Calculated properties

tetragonal Cu2OSe [P-4m2, No. 115]; LDA; density of states within about 0.2 eV of the Fermi energy 0.437 states/eV per atom; Fermi-surface average of v_F 4.653 10⁵ m/s
trigonal GaIn3Se3S [P3m1, No. 156], -1.6% biaxial strain in the (0001) plane; PBE+D3(BJ); electron band mass 0.11 m_e